First-principles data

Crystal, Space group, System, Method, Lattice constant a [Å], Lattice constant c [Å], Mean distance from the doped site to its 3 nearest neighbours [Å], Change in volume per atom [%]
hexagonal Ba4Nb2O9, P63/m, "substitutional zirconium on the niobium site (ZrNb), sublattice concentration 1/4", GGA-PBEsol, 6.102, 16.57, 1.994, 1.349